Computed values

With DFT-PBEsol, we obtain for a nitrogen substitutional on antimony in cubic AlSb (charge state -1, 1 unpaired electron) (remark: its small supercell probably lowers the symmetry) a N self-force constant along the softest principal axis of 8.1 eV/Å², a N self-force constant in the principal direction of intermediate stiffness of 9.1 eV/Å² and an on-site force constant of N along the stiffest direction of 9.2 eV/Å².